Computed values

C6H8N4 (No. 33) by r2SCAN+rVV10 shifted to the HSE06 gap -> calculated energy difference ΔE (absorption onset minus band gap) 0.07 eV, direct-transition absorption onset at α = 10 × 10⁴ cm⁻¹ 2.53 eV, optical absorption coefficient for vertical transitions at a wavelength of 589 nm 0.00 per μm, photovoltaic efficiency limit of a 0.5 μm film from direct optical transitions 18.1 %
PbCd2O4 (lead cadmium oxide) (No. 55) by r2SCAN shifted to the HSE06 gap -> calculated energy difference ΔE (absorption onset minus band gap) 0.74 eV, direct-transition absorption onset at α = 10 × 10⁴ cm⁻¹ 2.65 eV, optical absorption coefficient for vertical transitions at a wavelength of 589 nm 3.7 per μm, photovoltaic efficiency limit of a 0.5 μm film from direct optical transitions 14.1 %
MgCoTeO6 (No. 149) by r2SCAN+U shifted to the HSE06 gap -> calculated energy difference ΔE (absorption onset minus band gap) 0.19 eV, direct-transition absorption onset at α = 10 × 10⁴ cm⁻¹ 2.93 eV, optical absorption coefficient for vertical transitions at a wavelength of 589 nm 0.00 per μm, photovoltaic efficiency limit of a 0.5 μm film from direct optical transitions 7.6 %
Sr3ZnSb2O9 (No. 164) by r2SCAN shifted to the HSE06 gap -> calculated energy difference ΔE (absorption onset minus band gap) 0.94 eV, direct-transition absorption onset at α = 10 × 10⁴ cm⁻¹ 4.91 eV, optical absorption coefficient for vertical transitions at a wavelength of 589 nm 0.00 per μm, photovoltaic efficiency limit of a 0.5 μm film from direct optical transitions 2.9 %
RbBaPaS4 (rubidium barium protactinium sulfide) (No. 107) by r2SCAN+rVV10 shifted to the HSE06 gap -> calculated energy difference ΔE (absorption onset minus band gap) 0.70 eV, direct-transition absorption onset at α = 10 × 10⁴ cm⁻¹ 3.05 eV, optical absorption coefficient for vertical transitions at a wavelength of 589 nm 0.00 per μm, photovoltaic efficiency limit of a 0.5 μm film from direct optical transitions 5.9 %
Rb3PaU2As6 (rubidium protactinium uranium arsenide) (No. 12) by r2SCAN+rVV10 shifted to the HSE06 gap -> calculated energy difference ΔE (absorption onset minus band gap) 0.35 eV, direct-transition absorption onset at α = 10 × 10⁴ cm⁻¹ 1.60 eV, optical absorption coefficient for vertical transitions at a wavelength of 589 nm 36 per μm, photovoltaic efficiency limit of a 0.5 μm film from direct optical transitions 23.2 %
K3MnSc2S6 (C2/m) by r2SCAN shifted to the HSE06 gap -> calculated energy difference ΔE (absorption onset minus band gap) 0.02 eV, direct-transition absorption onset at α = 10 × 10⁴ cm⁻¹ 2.70 eV, optical absorption coefficient for vertical transitions at a wavelength of 589 nm 4.1 per μm, photovoltaic efficiency limit of a 0.5 μm film from direct optical transitions 23.7 %
Cs2AgHCl6 (No. 136) by r2SCAN+rVV10 shifted to the HSE06 gap -> calculated energy difference ΔE (absorption onset minus band gap) 0.23 eV, direct-transition absorption onset at α = 10 × 10⁴ cm⁻¹ 2.30 eV, optical absorption coefficient for vertical transitions at a wavelength of 589 nm 0.30 per μm, photovoltaic efficiency limit of a 0.5 μm film from direct optical transitions 17.7 %
Sn2Te3 (P-1) by r2SCAN+rVV10 shifted to the HSE06 gap -> calculated energy difference ΔE (absorption onset minus band gap) 0.43 eV, direct-transition absorption onset at α = 10 × 10⁴ cm⁻¹ 1.55 eV, optical absorption coefficient for vertical transitions at a wavelength of 589 nm 31 per μm, photovoltaic efficiency limit of a 0.5 μm film from direct optical transitions 6.1 %
Cs2EuF6 (cesium europium fluoride) (No. 164) by r2SCAN shifted to the HSE06 gap -> calculated energy difference ΔE (absorption onset minus band gap) 0.45 eV, direct-transition absorption onset at α = 10 × 10⁴ cm⁻¹ 2.65 eV, optical absorption coefficient for vertical transitions at a wavelength of 589 nm 0.38 per μm, photovoltaic efficiency limit of a 0.5 μm film from direct optical transitions 13.4 %
Ba2MnNpS5 (barium manganese neptunium sulfide) (No. 36) by r2SCAN+rVV10 shifted to the HSE06 gap -> calculated energy difference ΔE (absorption onset minus band gap) 0.12 eV, direct-transition absorption onset at α = 10 × 10⁴ cm⁻¹ 3.39 eV, optical absorption coefficient for vertical transitions at a wavelength of 589 nm 0.00 per μm, photovoltaic efficiency limit of a 0.5 μm film from direct optical transitions 15.3 %
C6H10N2O4 (No. 72) by r2SCAN+rVV10 shifted to the HSE06 gap -> calculated energy difference ΔE (absorption onset minus band gap) 0.11 eV, direct-transition absorption onset at α = 10 × 10⁴ cm⁻¹ 3.01 eV, optical absorption coefficient for vertical transitions at a wavelength of 589 nm 0.00 per μm, photovoltaic efficiency limit of a 0.5 μm film from direct optical transitions 13.6 %
AgTe3I (No. 53) by r2SCAN+rVV10 shifted to the HSE06 gap -> calculated energy difference ΔE (absorption onset minus band gap) 0.42 eV, direct-transition absorption onset at α = 10 × 10⁴ cm⁻¹ 2.35 eV, optical absorption coefficient for vertical transitions at a wavelength of 589 nm 2.5 per μm, photovoltaic efficiency limit of a 0.5 μm film from direct optical transitions 19.4 %
InSiS3 (No. 162) by r2SCAN+rVV10 shifted to the HSE06 gap -> calculated energy difference ΔE (absorption onset minus band gap) 0.82 eV, direct-transition absorption onset at α = 10 × 10⁴ cm⁻¹ 3.03 eV, optical absorption coefficient for vertical transitions at a wavelength of 589 nm 0.00 per μm, photovoltaic efficiency limit of a 0.5 μm film from direct optical transitions 3.6 %
K4Ba2SnP4 (potassium barium tin phosphide) (No. 9) by r2SCAN+rVV10 shifted to the HSE06 gap -> calculated energy difference ΔE (absorption onset minus band gap) 0.11 eV, direct-transition absorption onset at α = 10 × 10⁴ cm⁻¹ 2.45 eV, optical absorption coefficient for vertical transitions at a wavelength of 589 nm 6.2 per μm, photovoltaic efficiency limit of a 0.5 μm film from direct optical transitions 28.6 %
Cs2TeS4 (C2/m) by r2SCAN+rVV10 shifted to the HSE06 gap -> calculated energy difference ΔE (absorption onset minus band gap) 0.25 eV, direct-transition absorption onset at α = 10 × 10⁴ cm⁻¹ 2.54 eV, optical absorption coefficient for vertical transitions at a wavelength of 589 nm 0.00 per μm, photovoltaic efficiency limit of a 0.5 μm film from direct optical transitions 12.1 %